Simulation summary

At the DFT-r2SCAN level, a (0 0 1)-oriented surface of intermetallic NdCo₂In [Pmma, #51] shows a work function of 3.63 eV.
In experiments on MgO (Fm-3m), the cohesive energy is 998.57 kJ/mol (298 K). In experiments on MgO (periclase, Fm-3m), the density is 3.58 g/cm³ (298 K). According to DFT-r2SCAN, B3 MgO has a density of 2.82 g/cm³ and a cohesive energy of 5.10 eV/atom.